Y8Pt3PTe4 (space group R-3m, No. 166)
functional: r2SCAN+rVV10
reflectance trough wavelength: 690 nm
reflectance at the local minimum of the reflection spectrum: 18 %